| Compound | Case | Functional | Remark | Energy barrier of the proposed pathway from the adsorbed reactant [eV] |
|---|---|---|---|---|
| reaction Hf(cyclo[CCHCHCHCH])(N(CH3)2)3* → Hf(N(CH3)2)3* + cyclo[CCHCHCHCH]* on Hf/N-terminated HfN(100) | - | r²SCAN+rVV10//rev-vdW-DF2 | the same calculation in rev-vdW-DF2 missed its lab check; an adsorbate's ring lies on the surface, and has nearly left its metal; no saddle was found on the path | 0.53 |
| H transfer to the surface (SiH2Cl2* → SiHCl2* + H*) on the Si-terminated NbSi2(10-12) slab with a preadsorbed F layer of 16.3 atoms nm⁻² | 1.53 nm² cell | r²SCAN+rVV10//rev-vdW-DF2 | the same calculation in rev-vdW-DF2 missed its lab check on clean surfaces' barriers; the surface itself rearranges; the layer rearranges into a lower form than its reference; it may split as it lands; the layer has a lower arrangement that the search missed; counts from the reactant's rearranged layer; may include a further rebuilding of the surface; no saddle, and the path may rise further | 1.47 |